DFT results

| Formula | Space group | Case | Theory | Remark | Result |
|---|---|---|---|---|---|
| Ba$_2$BiSbSn | Pmmn | - | r2SCAN+rVV10 | - | field gradient Vzz (Bi) -102 ×10²¹ V/m²; field gradient's asymmetry (Bi) 0.30; quadrupole coupling size (Bi) 1040 MHz; highest NQR line (Bi) 172 MHz; field gradient Vzz (Sb) 35.5 ×10²¹ V/m²; field gradient's asymmetry (Sb) 0.47 |
| Ga$_2$InSc$_3$ | P4/mmm | - | r²SCAN | - | quadrupole coupling size (Ga) 35.5 MHz; highest NQR line (Ga) 17.7 MHz |
| CaMg3Si4O12 | C2 | - | r²SCAN | - | calculated least direct gap 5.67 eV |
| C2H6BaN8O4 | C2/c | - | HSE06 | - | calculated band gap 5.16 eV |
| Ba$_2$InSnTe$_5$ | Cmc2$_1$ | recoil-free γ-ray resonance absorption by tin-119 | r2SCAN+rVV10 | - | isomer shift against CaSnO3 or SnO2 (Sn) 2.86 mm/s; quadrupole splitting (Sn) 0.53 mm/s; field gradient Vzz (Sn) -6.33 ×10²¹ V/m²; field gradient's asymmetry (Sn) 0.15 |
| FeIrCl6 | P-31c | - | r2SCAN+U+rVV10 | - | electrons per atom (filled shells, Fe 3d) 5.8; band centre from the valence band top (filled shells, Fe 3d) -6.80 eV; electrons per atom (filled shells, Ir 5d) 7.4; band centre from the valence band top (filled shells, Ir 5d) -2.27 eV; electrons per atom (filled shells, Cl 3p) 5.4; band centre from the valence band top (filled shells, Cl 3p) -3.28 eV |
| BiMnIn2Se6 | C2/c | - | r2SCAN+rVV10 | - | quadrupole coupling size (Mn) 3.63 MHz; highest NQR line (Mn) 1.09 MHz; field gradient Vzz (In) 6.74 ×10²¹ V/m²; field gradient's asymmetry (In) 0.44; quadrupole coupling size (In) 126 MHz; highest NQR line (In) 20.6 MHz |
| BiGaO$_6$Sr$_2$ | I4/m | - | r2SCAN shifted to the HSE06 gap | - | refractive index at long wavelengths 2.17; electronic permittivity 4.70; refractive index at 589 nm 2.38; birefringence at long wavelengths 0.013; birefringence at 589 nm 0.050; onset of direct absorption at 1 per μm 2.30 eV |
| Gd$_2$Re$_3$Si$_5$ | P4/mnc | - | r²SCAN | - | mean Bader charge (Gd) 1.54 e; mean Bader charge (Re) -0.79 e; mean Bader charge (Si) -0.14 e |
| Cr$_4$Mo$_5$V | P4/mmm | - | r²SCAN | - | resistivity times mean free path along worst axis 11.8 ×10⁻¹⁶ Ω m²; spin polarisation of current -31 % |
| CrFeRuSi | F-43m | - | r²SCAN | - | distance to the next valence band of its spin 0.00 eV |
| Nb$_2$PdRh | P4/mmm | - | r²SCAN | metallic, and in good metals electrons carry most of the heat | bulk over shear modulus 2.81; longitudinal sound speed 5.58 km/s; transverse sound speed 2.74 km/s; mean sound speed 3.07 km/s; Debye temperature 364 K; minimum lattice thermal conductivity 0.97 W/(m K) |